Within HISS, interstitial oxygen in amorphous indium gallium zinc oxide (In:Ga:Zn = 1:3:2) (at a site where it rests at charge 0 as a peroxide ion, with O bonded to Ga at 1.88 Å, Zn at 2.08 Å, and O bonded to Ga at 1.84 Å, Fermi level at the conduction band minimum, against ½O2) (remark: a learned potential made the glass; not checked against measurements, and a related check on crystals missed; one site in one model) is found to have a formation energy (charge 0) of 1.31 eV and a formation energy (charge -2) of -2.15 eV.
a single N-for-O substitution in an amorphous oxide with cation composition In:Ga:Zn = 3:1:1 (at an O site originally bonded to In at 2.12 Å, In at 2.24 Å, In at 2.34 Å, In at 2.37 Å, Fermi level at the conduction band minimum, against ½N2 and ½O2) was studied in HSE06 (relaxed in HSE06) (remark: a learned potential made the glass; not checked against measurements, and a related check on crystals missed; one site in one model; includes a lasting rearrangement of the glass), where its formation energy (charge +1) equals 4.81 eV.